When polar Pca2₁ ZrO2 with cation-site fractions of 6.25% Si and 6.25% Ce (stress-free, single Zr28Si2Ce2O64 special quasirandom structure, collective polarization reversal through the nonpolar tetragonal intermediate) is calculated with HSE06 on r²SCAN+rVV10 geometries (remark: not checked against measurements; the reversed state isn't stable), the ΔE‡ to reach the t phase is 2.8 meV per formula unit.